Computed values

the study of a defect (r2SCAN+rVV10, against HSE06's band edges) gives thallium incorporated on the magnesium sublattice in magnesium cadmium zinc telluride Mg2CdZn2Te5 (I-4m2) a formation energy of the defect with the Fermi level at mid-gap, under growth conditions that favour it of 0.87 eV and a defect formation energy at mid-gap on the lowest-energy site under the most favorable growth conditions of 0.87 eV.
the study of a defect (r2SCAN+rVV10, against HSE06's band edges) gives chromium incorporated on the copper sublattice in Cu2CdGeTe3Se (Cm) a formation energy of the defect with the Fermi level at mid-gap, under growth conditions that favour it of 1.61 eV.
the study of a defect (r2SCAN, against HSE06's band edges) predicts that the magnesium interstitial in Cd2Ge2AsP3 (C2) has a formation energy of the defect with the Fermi level at mid-gap, under growth conditions that favour it of 1.87 eV and an energy to form the interstitial from its elemental reservoir at a mid-gap Fermi level of 0.68 eV.
the study of a defect (r2SCAN, against HSE06's band edges) gives the hydrogen interstitial in antifluorite Mg2Si a formation energy of the defect with the Fermi level at mid-gap, under growth conditions that favour it of 1.43 eV.
the study of a defect (r2SCAN, against HSE06's band edges) predicts that the nickel interstitial in pseudowollastonite-type SrSiO3 has a formation energy of the defect with the Fermi level at mid-gap, under growth conditions that favour it of 2.26 eV and an energy to form the interstitial from its elemental reservoir at a mid-gap Fermi level of 2.26 eV.
the study of a defect (r2SCAN, against HSE06's band edges) predicts that As on O's site in tetragonal BaO2 (I4/mmm) has a formation energy of the defect with the Fermi level at mid-gap, under growth conditions that favour it of 7.47 eV.
the study of a defect (r2SCAN+rVV10, against HSE06's band edges, with one trapped carrier's self-interaction removed) predicts that antimony incorporated on the tellurium sublattice in silver cadmium aluminum telluride AgCd2AlTe4 (I-42m) has a formation energy of the defect with the Fermi level at mid-gap, under growth conditions that favour it of 1.00 eV.
the study of a defect (r2SCAN+rVV10, against HSE06's band edges) predicts that tantalum incorporated on the copper sublattice in Cu3Ga3Te4Se2 (C2) has a formation energy of the defect with the Fermi level at mid-gap, under growth conditions that favour it of 3.56 eV.
the study of a defect (r2SCAN, against HSE06's band edges) gives gallium incorporated on the silicon sublattice in beta-Si3N4 a formation energy of the defect with the Fermi level at mid-gap, under growth conditions that favour it of 0.38 eV.
the study of a defect (r2SCAN, against HSE06's band edges) gives iron incorporated on the germanium sublattice in GeSiS4 (I-4) a formation energy of the defect with the Fermi level at mid-gap, under growth conditions that favour it of 0.95 eV.
the study of a defect (r2SCAN+rVV10, against HSE06's band edges) gives cobalt incorporated on the aluminum sublattice in copper indium aluminum telluride Cu2InAlTe4 (I-4) a formation energy of the defect with the Fermi level at mid-gap, under growth conditions that favour it of 0.21 eV.
the study of a defect (r2SCAN, against HSE06's band edges) gives iron incorporated on the tellurium sublattice in TeSO4 (Cc) a formation energy of the defect with the Fermi level at mid-gap, under growth conditions that favour it of 1.39 eV.
the study of a defect (r2SCAN+rVV10, against HSE06's band edges) gives nickel incorporated on the gallium sublattice in CuGaTeSe (I2_12_12_1) a formation energy of the defect with the Fermi level at mid-gap, under growth conditions that favour it of 0.50 eV.
the study of a defect (r2SCAN+rVV10, against HSE06's band edges) gives chromium incorporated on the indium sublattice in barium indium selenide BaIn2Se4 (Fddd) a formation energy of the defect with the Fermi level at mid-gap, under growth conditions that favour it of 0.95 eV.
the study of a defect (r2SCAN, against HSE06's band edges) gives the hydrogen interstitial in HgGa4Sb4Te (R3m) a formation energy of the defect with the Fermi level at mid-gap, under growth conditions that favour it of 1.66 eV.
the study of a defect (r2SCAN, against HSE06's band edges) gives the zinc interstitial in barium tetragermanate-type BaSi4O9 (P321) a formation energy of the defect with the Fermi level at mid-gap, under growth conditions that favour it of 2.37 eV and an energy to form the interstitial from its elemental reservoir at a mid-gap Fermi level of 2.37 eV.
the study of a defect (r2SCAN, against HSE06's band edges) predicts that the zinc interstitial in indium gallium aluminum oxide InGa2AlO6 (C2/c) has a formation energy of the defect with the Fermi level at mid-gap, under growth conditions that favour it of 1.00 eV and an energy to form the interstitial from its elemental reservoir at a mid-gap Fermi level of 0.35 eV.
the study of a defect (r2SCAN, against HSE06's band edges) gives palladium incorporated on the aluminum sublattice in aluminum nitride AlN a formation energy of the defect with the Fermi level at mid-gap, under growth conditions that favour it of 5.31 eV.
the study of a defect (r2SCAN, against HSE06's band edges, with one trapped carrier's self-interaction removed) gives indium incorporated on the germanium sublattice in α-Ge3N4 a formation energy of the defect with the Fermi level at mid-gap, under growth conditions that favour it of 1.94 eV.
the study of a defect (r2SCAN, against HSE06's band edges) gives interstitial Mg in Sn3GeO5 (P21) a formation energy of the defect with the Fermi level at mid-gap, under growth conditions that favour it of 2.90 eV and an energy to form the interstitial from its elemental reservoir at a mid-gap Fermi level of -0.48 eV.
the study of a defect (r2SCAN, against HSE06's band edges) predicts that cobalt incorporated on the silicon sublattice in 3C-SiC has a formation energy of the defect with the Fermi level at mid-gap, under growth conditions that favour it of 3.48 eV.
the study of a defect (r2SCAN, against HSE06's band edges, with one trapped carrier's self-interaction removed) predicts that rubidium incorporated on the barium sublattice in barium yttrium oxide Ba2Y2O5 (C2/m) has a formation energy of the defect with the Fermi level at mid-gap, under growth conditions that favour it of -0.40 eV.
the study of a defect (r2SCAN, against HSE06's band edges) predicts that the iron interstitial in Zn4Se3S (R3m) has a formation energy of the defect with the Fermi level at mid-gap, under growth conditions that favour it of 2.33 eV and an energy to form the interstitial from its elemental reservoir at a mid-gap Fermi level of 2.33 eV.
the study of a defect (r2SCAN, against HSE06's band edges) predicts that an oxygen-site vacancy in yttrium scandium oxide Y3ScO6 (R-3) has a formation energy of the defect with the Fermi level at mid-gap, under growth conditions that favour it of -0.65 eV.
the study of a defect (r2SCAN, against HSE06's band edges) gives the aluminum interstitial in Ag4CdGe2S7 (Cc) a formation energy of the defect with the Fermi level at mid-gap, under growth conditions that favour it of 2.70 eV and an energy to form the interstitial from its elemental reservoir at a mid-gap Fermi level of 0.24 eV.
the study of a defect (r2SCAN+rVV10, against HSE06's band edges, with one trapped carrier's self-interaction removed) predicts that sodium incorporated on the indium sublattice in indium phosphide InP has a formation energy of the defect with the Fermi level at mid-gap, under growth conditions that favour it of 2.43 eV.
the study of a defect (r2SCAN+rVV10, against HSE06's band edges, with one trapped carrier's self-interaction removed) predicts that arsenic incorporated on the selenium sublattice in mercury zinc selenide HgZn3Se4 (Pmn2_1) has a formation energy of the defect with the Fermi level at mid-gap, under growth conditions that favour it of 1.12 eV.
the study of a defect (r2SCAN, against HSE06's band edges) gives a strontium-site vacancy in strontium zinc oxide SrZnO2 (Pnma) a formation energy of the defect with the Fermi level at mid-gap, under growth conditions that favour it of 1.35 eV.
the study of a defect (r2SCAN, against HSE06's band edges) predicts that the nickel interstitial in indium gallium oxide In3Ga5O12 (Ia-3d) has a formation energy of the defect with the Fermi level at mid-gap, under growth conditions that favour it of 0.11 eV and an energy to form the interstitial from its elemental reservoir at a mid-gap Fermi level of 0.11 eV.
the study of a defect (r2SCAN, against HSE06's band edges, with one trapped carrier's self-interaction removed) predicts that interstitial Cd in La3SnO6 (R-3) has a formation energy of the defect with the Fermi level at mid-gap, under growth conditions that favour it of 1.65 eV and an energy to form the interstitial from its elemental reservoir at a mid-gap Fermi level of 1.65 eV.
the study of a defect (r2SCAN, against HSE06's band edges) gives Cr on Y's site in Y3IrO6 (R-3) a formation energy of the defect with the Fermi level at mid-gap, under growth conditions that favour it of 1.43 eV.
the study of a defect (r2SCAN+rVV10, against HSE06's band edges) gives iridium incorporated on the silicon sublattice in SiTeS (P2_1/c) a formation energy of the defect with the Fermi level at mid-gap, under growth conditions that favour it of 3.41 eV.